{"formula": "gaseous SF3⁺", "case": "singlet, cation of: sulfur trifluoride", "xc": "ωB97X-D3(BJ)", "charge on the S atom from Hirshfeld population analysis (HPA) [e]": 0.81, "partial charge per F atom (Hirshfeld) [e]": 0.06}
{"formula": "c-In2O3", "case": "C at an interstitial site, at the energy minimum of the migration path", "xc": "hybrid DFT (HSE06)", "remark": "a rival form or path lies close; not checked against measurements", "P_min (q = +4, EF at VBM), lowest principal value of the elastic dipole tensor Pij (P > 0 for expansion) [eV]": 19.1, "intermediate principal value of the force dipole tensor (elastic dipole, positive for dilation of the crystal) in the +4 charge state, EF at the valence band top [eV]": 24.8, "largest principal value of the elastic dipole tensor in charge state +4 with the Fermi level at the VBM (positive for lattice expansion) [eV]": 26.4}
{"formula": "bare W(110) surface", "case": "Mo atom (in ClMo; bonded to Cl, and to 4 W of the surface) of the adsorbed product of the step MoCl3* → MoCl2* + Cl* (earlier: MoCl5 dissociates at its bond to Cl, then the fragment gives Cl to the face), surface coverage 0.88 nm⁻²", "xc": "PBEsol ΔSCF on r²SCAN+rVV10 geometries", "remark": "not checked against measurements; one Cl had left the Mo atom beforehand, which the equation doesn't show; the product may have lower forms; less sure for a transition metal in a compound", "Mo 3d5/2 core-level shift vs. Mo bonded to 6 C in gaseous molybdenum hexacarbonyl (adsorbate-free surface work function added) [eV]": -2.67}
{"formula": "Zr(NMe2)4 adsorbed on bare monoclinic ZrO2(-111)", "case": "adsorbed as the whole molecule, 0.75 per square nanometre", "xc": "HSE06-D3//r²SCAN+rVV10", "remark": "not checked against measurements; at best metastable, as a reacted form is lower in r2SCAN+rVV10", "binding energy to the surface (negative if bound) [eV]": -3.96}
{"formula": "t-phase ZrO2 (space group P42/nmc) with 12.5 cation% Ti", "case": "fully relaxed, single Zr28Ti4O64 SQS", "xc": "DFT-PBEsol", "remark": "the same calculation in r2SCAN+rVV10 missed its lab check; the tetragonal cell is distorted, and is tetragonal only on average", "mean static dielectric constant at fixed strain": 52.5, "ε_min^S (static, smallest principal value)": 21.0, "intermediate principal clamped static permittivity ε^S": 63.1, "largest principal static dielectric constant at fixed strain": 73.5}
{"formula": "hexagonal La2O3", "sg": "P-3m1", "case": "Hf migration by the vacancy mechanism, path: the lowest for long-range travel within one plane, on La's site, paired with a vacancy of La, charge -2", "xc": "hybrid DFT (HSE06)", "remark": "a rival form or path lies close; not checked against measurements", "minimum eigenvalue of ΔPij = Pij(saddle) − ⟨Pij(ground state)⟩, averaged over orientations, P being the elastic dipole tensor (positive for expansion) [eV]": 5.9, "middle eigenvalue of ΔP = P_saddle − ⟨P_ground state⟩, with ⟨ ⟩ the average over orientations (positive for lattice expansion) [eV]": 9.4, "largest principal value of the saddle-point elastic dipole tensor relative to the orientationally averaged ground-state dipole tensor (positive for lattice expansion) [eV]": 26.7}
{"formula": "NH2/NH-terminated β-Si3N4(0001) with 6.0 NH2 nm⁻² and 6.0 NH nm⁻²", "case": "O atom (in C13H17HfO; bonded to C and Hf; accepting an H bond from N) of the adsorbed product of the step N-H* + Hf(MeCp)2Me(OMe) → N-Hf(MeCp)2(OMe)* + CH4, surface coverage 0.67 nm⁻²", "xc": "HSE06 ΔSCF on r²SCAN+rVV10 geometries", "remark": "not checked against measurements; the product may have lower forms", "core-level O 1s binding-energy shift (relative to O bonded to C and Hf in gaseous Hf(MeCp)2Me(OMe)) [eV]": -0.83}
{"formula": "surface decomposition of CH3CH* to CH2CH* + H* on the Si termination of Mo3Si(110)", "xc": "RPBE//rev-vdW-DF2", "activation energy (Ea) relative to the adsorbed reactant state [eV]": 0.68}
{"formula": "amorphous Ga-Zn-O with Ga:Zn = 1:2", "case": "Zn atom (bonded to 4 O; 3.92 Å from the defect) at interstitial H (charge +1; as a hydroxyl; nearest metals Ga at 2.4 Å, Zn at 2.5 Å, Zn at 2.6 Å, Ga at 2.8 Å and Zn at 3.1 Å)", "xc": "HSE06 on r²SCAN geometries", "remark": "such values missed their lab check; a learned potential made the glass", "⁶⁷Zn C_Q [MHz]": 19.8}
{"formula": "aluminum–silicon co-doped tetragonal ZrO2 (P42/nmc), on 6.25% and 3.12% of cation sites respectively, with 1.56% of O sites vacant as compensation", "case": "fully relaxed, single Zr29Al2SiO63 SQS", "xc": "DFT (r2SCAN)", "remark": "the same calculation in r2SCAN+rVV10 missed its lab check; the tetragonal cell is distorted, and is tetragonal only on average; the cell is held, and may deform if free", "mean static dielectric constant at fixed strain": 37.0, "ε_min^S (static, smallest principal value)": 21.0, "intermediate principal clamped static permittivity ε^S": 37.0, "largest principal static dielectric constant at fixed strain": 53.0}
{"formula": "TaN", "sg": "P-6m2", "case": "dissolved Ni, rich limits set by the pure elements or spontaneous vacancies, ignoring other compounds", "xc": "DFT (r2SCAN)", "remark": "this method missed its lab check; may not be converged with the cell's size; this route is in doubt", "Ta-rich equilibrium activation enthalpy of diffusion via V_N, with its most stable site as the zero of energy [eV]": 6.52, "activation energy for N-vacancy-mediated diffusion at equilibrium under N-rich conditions, referenced to the most stable site [eV]": 14.48}
{"formula": "defect complex of an oxygen vacancy and an added hydrogen atom near the a-SiO2/a-InGaZnO4 heterointerface (model 2)", "case": "0.5 Å deep in a-SiO2, measured from interface 2", "xc": "HISS", "remark": "one site in one model; the passivant doesn't stay bonded at the defect; its depth differs with its charge; the same calculation in HSE06 missed its lab check", "E(+3/+1) − EV, with EV of amorphous InGaZnO4 [eV]": 2.71}
{"formula": "diamond cubic Si", "sg": "Fd-3m", "case": "C on Si's site next to S on Si's site, charge 0, C3v symmetry, local vibrational mode: the only one, 2-fold degenerate", "xc": "PBEsol at r²SCAN's lattice", "vibrational wavenumber in the harmonic approximation using a cell with 64 sites and a single k point [1/cm]": 792}
{"formula": "normal As–As bond in the vicinity of the In0.5Ga0.5As(001)/Al2O3 interface (In0.5Ga0.5As with As termination)", "case": "1.2 Å into the In0.5Ga0.5As from interface 1, the upper As-terminated (001) face of In0.5Ga0.5As against Al2O3, total charge 0, reaction: among the atoms of As-As + HF, a step that breaks As-As, Al-O and F-H and forms As-As, As-H, Al-F and Al-F", "xc": "r²SCAN + transition-state theory with a kT/h prefactor", "remark": "one path at one site in one model; a more direct path may be much lower; an end point may not be fully relaxed; not checked against measurements", "log10 of the reverse-reaction rate per second with zero-point vibrational energy correction, 125 °C": -10.6, "log10 of the reverse-reaction rate per second with zero-point vibrational energy correction, 400 °C": -0.8}
{"formula": "the aqueous equilibrium [Fe(C2H3N3)(H2O)5]³⁺ ⇌ [Fe(C2H3N3)(OH)(H2O)4]²⁺ + H⁺", "case": "ligand, in any protonation state: 1,2,4-triazole", "xc": "LC-ωPBE-D3(BJ)/SMD//B3LYP-D4 with no outer waters and a literature proton hydration energy", "remark": "the same calculation in ωB97M-V/SMD missed its lab check; the method's mean absolute error on like measurements is 4.1 log units", "acid dissociation exponent at 25 °C": -6.0}
{"formula": "the gas-phase dissociative ionization e⁻ + Mo(O)Et → MoO + C2H5⁺ + 2 e⁻", "xc": "PBE0-D3(BJ)//ωB97X-D3(BJ)", "remark": "not checked against measurements", "thermochemical threshold Eth(0 K) [eV]": 10.80}
{"formula": "glassy phosphosilicate network of composition Si32P4O74 with 0.125 P atoms per Si", "case": "one HF molecule", "xc": "transition-state theory on r²SCAN on r²SCAN+rVV10 geometries", "remark": "not checked against measurements; the glass is a bond-switching model; uncertain by an order of magnitude or more; a real film may be far more permeable; in some cells a lower path may be missing", "log10 permeability in mol/(m s Pa) at 200 °C (dilute-gas limit, median of 5 cells)": -15.8, "log10 permeability in mol/(m s Pa) at 400 °C (dilute-gas limit, median of 5 cells)": -15.5, "log10 permeability in mol/(m s Pa) at 900 °C (dilute-gas limit, median of 5 cells)": -15.0}
{"formula": "Ru(Me-amd)2(CO) adsorbed on Ru/Si-terminated CsCl-type RuSi(110)", "case": "Me-amd: N,N'-dimethylacetamidinate", "xc": "RPBE//rev-vdW-DF2", "remark": "the same calculation in rev-vdW-DF2 missed its lab check", "ΔEf (vs. Ru(s), CH4(g), NH3(g), H2O(g), H2(g)) [eV]": 13.29}
{"formula": "alpha-quartz SiO2", "sg": "P3221", "case": "Sn on Si's site next to a vacancy of O, charge 0, atom: Si with 3 O at 1.60 to 1.61 Å and 1 Sn at 2.59 Å, 1.6 Å from the defect", "xc": "r²SCAN ΔSCF", "remark": "such values missed their lab check; the frozen core may make Si's shifts 10 to 20% too large", "Si 2p binding energy shift with respect to the pristine bulk [eV]": -0.10, "initial-state contribution to the Si 2p core-level shift relative to the perfect crystal [eV]": 0.58, "screening contribution to the Si 2p binding-energy shift with respect to the pristine crystal [eV]": -0.68}
{"formula": "(010) β-Ga2O3 hydroxylated to 5.8 bridging and 5.8 terminal OH/nm²", "case": "surface O atom (bonded to H and Ga, and to Ga of the adsorbate; donating an H bond to O; 0.4 Å below the adsorbate-free surface's top heavy atom; one of 2 alike) beside the adsorbed product of the step (O)2GaEt* + H2O → (O)2Ga(OH)* + C2H6 (earlier: GaEt3 binds at O-H and loses Et as C2H6, then the grafted group loses Et as C2H6 to another O-H), surface coverage 0.73 nm⁻²", "xc": "PBEsol ΔSCF on r²SCAN+rVV10 geometries", "remark": "its lab check passed, but had no case like this; the product may have lower forms", "binding energy Eb of the oxygen 1s level with respect to the vacuum level of the surface without adsorbates (calibrated to one measured line) [eV]": 536.81, "oxygen 1s core-electron binding energy shift (ΔCEBE) from the same level in the substrate [eV]": 1.04}
{"formula": "V_O defect in the interface region of a-HfO2 on a-InGaZnO4", "case": "distance to interface 1 = 2.4 Å, in a-InGaZnO4, nearest neighbors 1 × Ga, 2 × In, 1 × Zn", "xc": "hybrid DFT (HSE06)", "remark": "one site in one model; this method missed its lab check", "Fermi contact coupling of 115In at the atom carrying the most spin, charge state +1 [MHz]": 6934.3}
{"formula": "product adduct in the gas-phase ligand-exchange reaction of TiF4 with AlCl3 to give TiClF3 and AlCl2F", "case": "total electron spin 0", "xc": "ωB97X-D3(BJ)", "Ti-F bond length (bond that breaks during the reaction) [Å]": 2.02, "Mayer bond order (MBO) of the Ti–F bond cleaved during the reaction": 0.38, "Al-Cl bond length (bond that breaks during the reaction) [Å]": 4.05, "Mayer bond order (MBO) of the Al–Cl bond cleaved during the reaction": 0.00, "Ti-Cl internuclear distance for the bond formed in going from reactants to products [Å]": 2.15, "MBO(Ti–Cl) for the bond formed during the reaction": 1.24}
{"formula": "gas-phase ion-pair formation e⁻ + SnH2(iPr) → SnH2⁻ + iPr⁺ + e⁻", "xc": "CCSD(T)//ωB97X-D3(BJ)", "remark": "not checked against measurements", "thermochemical threshold Eth(0 K) [eV]": 7.68}
{"formula": "orthorhombic Si2 Ti1", "sg": "Fddd, orthorhombic", "case": "B at an interstitial site, B in its ground-state site, adjacent to 4 Si and 2 Ti, alpha-rhombohedral boron as the reference state", "xc": "RPBE on rescaled r²SCAN geometries", "remark": "not checked against measurements", "solution energy E_sol excluding zero-point energy [eV]": 0.67}